Calculated properties

At the HISS level, Si on Al's site in α-Al2O3 in R-3c (net spin 1 μB at charge 0 and 0 μB at charge -1, in a metastable form at charge 0) (remark: it has rearranged away from the named sites; one charge is never the lowest (negative U)) shows a mass-weighted lattice relaxation ΔQ between the 0 and -1 charge states of 1.94 amu^½ Å and a largest shift in atomic position between the relaxed 0 and -1 charge states of 0.18 angstrom. At the r2SCAN level, Sr on Zr's site next to a vacancy of O in monoclinic ZrO2 in P21/c (charge -2, on the O site with 3 Zr at 2.05 to 2.16 Å) (remark: such values missed their lab check) shows a ΔE<sub>B</sub>(O 1s) w.r.t. perfect bulk (initial-state approx., 1 atom, 2.4 Å from defect center) of -0.76 eV, a ΔE<sub>B</sub>(O 1s) w.r.t. perfect bulk (initial-state approx., 1 atom, 2.5 Å from defect center) of -0.93 eV, an initial-state O 1s core-level binding-energy shift relative to the perfect crystal (single atom 2.7 Å from the defect center, lower value of the 2 inequivalent sites at that distance) of -0.70 eV, an initial-state O 1s core-level binding energy shift relative to the pristine crystal for an atom 2.7 Å from the defect center (higher value of 2 inequivalent site types at that distance) of -0.58 eV, a ΔE<sub>B</sub>(O 1s) w.r.t. perfect bulk (initial-state approx., 1 atom, 2.8 Å from defect center) of -0.13 eV and an initial-state O 1s core-level binding-energy shift relative to the perfect crystal, averaged over 2 atoms 3.1 Å from the defect center of -0.20 eV. At the DD-r2SCAN level, N on O's site in HfO2 in Pca21 (on the O site with 4 Hf neighbours at a mean 2.18 Å, net spin 1 μB at charge 0 and 0 μB at charge -1, in a metastable form at charge 0) (remark: such values missed their lab check) shows a spectral width of the emission at T = 0 K (e⁻ capture, initial q = 0) of 0.54 eV and a PL band width W(0 K) for hole capture by the -1 state of 0.49 eV. According to r2SCAN-D4/SMD//B3LYP-D4 with no outer waters, the aqueous equilibrium [Pt(C2O4)(H2O)2] + C2O4²⁻ ⇌ [Pt(C2O4)2]²⁻ + 2 H2O (ligand, in any protonation state: oxalate) (remark: the same calculation in ωB97M-V/SMD missed its lab check; the method's mean absolute error on like measurements is 10.1 log units) has a log10 of the association constant at 25 °C of 20.0. At the r2SCAN+rVV10 level, polar orthorhombic (Pca21) ZrO2 with Mg on 3.12% of the cation sites and W on 3.12% of the cation sites (stress-free, one quasi-random Zr30MgWO64 cell, uniform polarization reversal through the tetragonal structure) shows an average displacement of the anions with respect to the cations of 0.564 angstrom and an effective charge of an anion over its travel of -1.98 e. At the r2SCAN level, V<sub>2</sub>AlC in P6<sub>3</sub>/mmc (MAX-phase structure, in shear on (0001) along [1-100], other stresses relaxed) shows a true shear stress τ at γ = 1.4% of 2.24 GPa, a true shear stress τ at γ = 3.5% of 5.50 GPa, a true shear stress τ at γ = 7% of 10.4 GPa, a true shear stress τ at γ = 8.8% of 12.3 GPa, a true shear stress τ at γ = 10.5% of 13.8 GPa and a true shear stress τ at γ = 12.2% of 14.5 GPa. According to rev-vdW-DF2, the reaction CH3OH* → CH3O* + H* on Mo(110) precovered with 2.3 acac per nm² (1.75 nm² cell, acac: acetylacetonate) (remark: this method missed its lab check on clean surfaces' barriers; the layer has a lower arrangement that the search missed; the barrier may be too high, as the path starts above the reactants' lowest state) has an activation energy from the adsorbed reactant of 0.55 eV and a reverse activation barrier from the separately adsorbed products of 1.86 eV. According to r2SCAN, SiC in P63mc (6H polytype, in tension along [10-10], other stresses relaxed) (remark: not checked against measurements) has an engineering tensile strain at peak stress of 17.5 %. At the HSE06+rVV10 on r2SCAN+rVV10 geometries level, lone zirconium adatom on suspended monolayer 1H-MoSe<sub>2</sub> with one oxygen dopant replacing an Se atom of the upper face (remark: not checked against measurements; the top is a crossing of two electronic states; the highest hop lies on one face, not in the crossing; a lower state that displaces an atom of the sheet isn't counted) shows a through-plane migration barrier across the sheet from the deepest site of 2.20 eV. According to PBEsol, the band of the S-H stretch of SH bonded to Ge (one mode per cell) at the reacting site before the step S-H* + HfCl4 → S-HfCl3* + HCl on Ge(100)-2×1 saturated with one SH and one H per dimer (SH groups aligned on one side of the row) (1.3 nm² cell) (remark: not checked against measurements) has a surface-normal component of the infrared intensity per cell of 0.0 km/mol. According to r2SCAN+rVV10, brookite TiO2 with 2 Ca for Ti and 2 O vacancies in 8 formula units (lowest arrangement found, stress-free) (remark: this method missed its lab check; the rutile cell is probably only metastable; the rutile cell is partly reconstructed; the brookite cell is probably only metastable; the brookite cell is partly reconstructed; these methods wrongly put other TiO2 phases below rutile; the brookite cell's phonons weren't tested) has an energy relative to rutile of -139.1 meV per formula unit. According to HSE06 ΔSCF on r2SCAN geometries, a Zn atom (neighbours O at 1.95, 1.96, 1.99 and 2.05 Å; nearest metal Ga at 2.99 Å) in amorphous InGaZnO_x (In/Ga/Zn molar ratio 2/3/1) (defect-free, quenched sample 7) (remark: not checked against measurements; a learned potential made the glass) has a Zn 2p XPS binding energy shift vs. the mean over Zn atoms in the defect-free film of -0.06 eV.